Formula  Symmetry  Method  Atomic volume [A^3/atom]
ordered Ge0.75Sn0.25  P3m1  GFN1-xTB (tight binding)  26